Computed values

compound  symmetry  theory  result  experiment
Zn2InVAs4  I-4  PET-OMAD-S (machine-learned potential)  C44 17.89 GPa  -
HfTi3CN3  R3m  GFN1-xTB (tight binding)  C44 109.0 GPa  -
SnPbS2  P4/mmm  PET-OMat-S (machine-learned potential)  C44 15.04 GPa; VRH Poisson's ratio 0.296; isotropic aggregate VP 3.820 km s⁻¹; shear sound speed (polycrystalline) 2.055 km s⁻¹; Debye characteristic temperature from elastic data 230.4 K  -
TiN  -  WC  C44 170.5 GPa  C44 = 163 GPa (cubic)